Computed values

When Ba1 K3 O12 Ta2 W2 (Pn-3m) is calculated with DFT (r2SCAN), the shear modulus is 128 GPa and the Young's modulus is 320 GPa. When Ac3 Se2 Te2 (I2<sub>1</sub>3) is calculated with r²SCAN+rVV10, the shear modulus is 21 GPa and the Young's modulus is 56 GPa. We ran r²SCAN+rVV10 on Hg1 Zn3 (P6<sub>3</sub>/mmc) and found that its shear modulus is 33 GPa and its Young's modulus is 84 GPa. We ran DFT (r2SCAN) on NiPd2Te2 (Ibam) and found that its shear modulus is 27 GPa and its Young's modulus is 74 GPa. When N2 Po1 Zr2 (P2<sub>1</sub>/m) is calculated with r²SCAN+rVV10, the shear modulus is 34 GPa and the Young's modulus is 91 GPa. When Al7IrW12O48 (P1) is calculated with DFT (r2SCAN), the shear modulus is 39 GPa and the Young's modulus is 93 GPa. When O13 Si4 V2 (C2) is calculated with r²SCAN+U, the shear modulus is 24 GPa and the Young's modulus is 58 GPa. We ran r²SCAN+rVV10 on Ni4IrCu9Ga2 (Cmmm) and found that its shear modulus is 70 GPa and its Young's modulus is 188 GPa. We ran DFT-PBEsol on L12 TiAl3 (Pm-3m) and found that its shear modulus is 75 GPa and its Young's modulus is 184 GPa. When TiAl3 (tI8, I4/mmm) is measured, the shear modulus is 93 GPa (polycrystal, average of single-crystal constants). When TiAl3 (I4/mmm) is measured, the Young's modulus is 220 GPa (nanoindentation). When As4 Cu1 Fe3 Mn4 (Pm) is calculated with DFT (r2SCAN), the shear modulus is 44 GPa and the Young's modulus is 114 GPa. When Na7Mg8Au7HfSn3Sb2O28 (P1) is calculated with DFT (r2SCAN), the shear modulus is 55 GPa and the Young's modulus is 142 GPa. We ran DFT-PBEsol on Bi18 C1 In5 Zr30 (P-31m) and found that its shear modulus is 59 GPa and its Young's modulus is 148 GPa. We ran DFT (r2SCAN) on As9 Bi7 O24 (P1) and found that its shear modulus is 20 GPa and its Young's modulus is 48 GPa. When Cu1 Gd1 O3 (R-3c) is calculated with DFT (r2SCAN), the shear modulus is 77 GPa and the Young's modulus is 203 GPa. When Hf3 Ni1 S6 (P31m) is calculated with DFT (r2SCAN), the shear modulus is 42 GPa and the Young's modulus is 103 GPa. When Ag1 Ga2 Li1 O4 (Pc) is calculated with DFT (r2SCAN), the shear modulus is 35 GPa and the Young's modulus is 93 GPa. We ran DFT (r2SCAN) on CuS2 (Pa-3) and found that its shear modulus is 37 GPa and its Young's modulus is 98 GPa. When Ag3 S6 Sb2 Sc1 (R3) is calculated with r²SCAN+rVV10, the shear modulus is 11 GPa and the Young's modulus is 29 GPa. We ran DFT (r2SCAN) on B1 Nb1 W2 (Pmmn) and found that its shear modulus is 177 GPa and its Young's modulus is 444 GPa. When O6 Sn1 Ta2 (C2/c) is calculated with r²SCAN+rVV10, the shear modulus is 73 GPa and the Young's modulus is 185 GPa. We ran DFT (r2SCAN) on Cs4 Mn15 S21 (C2/m) and found that its shear modulus is 24 GPa and its Young's modulus is 63 GPa. When C1 Ta1 Ti1 (I4<sub>1</sub>md) is calculated with DFT (r2SCAN), the shear modulus is 99 GPa and the Young's modulus is 256 GPa. We ran r²SCAN+rVV10 on CsTi9B12Sb6 (P-31m) and found that its shear modulus is 36 GPa and its Young's modulus is 94 GPa. When B2 Cs1 O5 Tl1 Zn1 (P1) is calculated with DFT (r2SCAN), the shear modulus is 9 GPa and the Young's modulus is 25 GPa.